BaMnZn₂GeAs (Cmcm) by r2SCAN meta-GGA => elastic shear modulus 31 GPa, E-modulus 78 GPa
CaMgBe₄P₄ (P2/m) by r2SCAN meta-GGA => elastic shear modulus 63 GPa, E-modulus 153 GPa